DFT results

| compound | space group | case | theory | remark | result |
|---|---|---|---|---|---|
| CoCuAl2 | P2/m | - | DFT (PBE) | - | D(E) averaged from about 0.2 eV below to about 0.2 eV above EF 0.552 states/eV per atom; average Fermi velocity 4.229 10⁵ m/s |
| HfZrCN | R3m, rhombohedral | keeping the TiHfCN lattice | DFT (PBEsol) | - | D(E) averaged from about 0.2 eV below to about 0.2 eV above EF 0.215 states/eV per atom; average Fermi velocity 9.189 10⁵ m/s |
| AuPt | Pm-3m, cubic | - | DFT (r2SCAN) | - | D(E) averaged from about 0.2 eV below to about 0.2 eV above EF 0.698 states/eV per atom; average Fermi velocity 4.595 10⁵ m/s; isotropic shear modulus μ (Hill approximation) 30.97 GPa; Young's modulus (Voigt–Reuss–Hill average) 88.43 GPa; polycrystalline Poisson's ratio ν (Hill average) 0.428 |
| MoTiCN | P3m1, trigonal | under uniaxial strain of +1% in the [1-100] direction, other dimensions fixed | DFT (PBE) | - | D(E) averaged from about 0.2 eV below to about 0.2 eV above EF 0.374 states/eV per atom; strain energy 1.550 meV/atom; uniaxial tensile stress (negative in compression) 5.000 GPa |
| 3R-tantalum disulfide | R3m, rhombohedral | - | r2SCAN+rVV10 | - | D(E) averaged from about 0.2 eV below to about 0.2 eV above EF 0.747 states/eV per atom; average Fermi velocity 2.693 10⁵ m/s |
| ReSSe | P-6m2, hexagonal | - | PBE+D3(BJ) | - | D(E) averaged from about 0.2 eV below to about 0.2 eV above EF 0.874 states/eV per atom |
| FeMnCr4B4 | P4/m, tetragonal | uniaxial [001] strain of +1.5% | DFT (LDA) | - | D(E) averaged from about 0.2 eV below to about 0.2 eV above EF 0.873 states/eV per atom; spin polarisation in the vicinity of the Fermi level -2.59 %; maximum local spin moment 1.401 μ_B |
| NiCoGeSi | Pmm2, orthorhombic | (010) in-plane biaxial strain of +2.4% | WC | - | D(E) averaged from about 0.2 eV below to about 0.2 eV above EF 0.596 states/eV per atom; average Fermi velocity 2.811 10⁵ m/s |
| ordered W0.8Mo0.2N | Amm2, orthorhombic | uniaxial [010] strain of +1% | DFT (PBE) | - | D(E) averaged from about 0.2 eV below to about 0.2 eV above EF 0.537 states/eV per atom; strain energy 1.656 meV/atom; uniaxial tensile stress (negative in compression) 5.132 GPa |
| TaSiC2 | P6_3mc, hexagonal | at a pressure of 5 GPa | PW91 | - | D(E) averaged from about 0.2 eV below to about 0.2 eV above EF 0.339 states/eV per atom |
| MoTiHf2Si4 | Pmmm, orthorhombic | at a pressure of 6 GPa | DFT (PBE) | doubtful | D(E) averaged from about 0.2 eV below to about 0.2 eV above EF 0.574 states/eV per atom |
| CoNiSbI | P3m1 | - | DFT (PBEsol) | - | D(E) averaged from about 0.2 eV below to about 0.2 eV above EF 0.769 states/eV per atom; average Fermi velocity 3.008 10⁵ m/s |
| Mo3Zr2N5 | R-3m | on the lattice of Ti3Zr2N5 | DFT (LDA) | - | D(E) averaged from about 0.2 eV below to about 0.2 eV above EF 0.463 states/eV per atom |
| Cr2Ti2MoN5 | R3m, rhombohedral | keeping the ZrTi2Cr2N5 lattice | DFT (PBE) | - | D(E) averaged from about 0.2 eV below to about 0.2 eV above EF 0.391 states/eV per atom; spin polarisation in the vicinity of the Fermi level -26.84 %; maximum local spin moment 2.488 μ_B |
| Nb2Si | Fm-3m, cubic | - | rev-vdW-DF2 | - | D(E) averaged from about 0.2 eV below to about 0.2 eV above EF 0.746 states/eV per atom; average Fermi velocity 5.189 10⁵ m/s |
| MoTe2 | - | sheet | WC | - | D(E) averaged from about 0.2 eV below to about 0.2 eV above EF 0.216 states/eV per atom |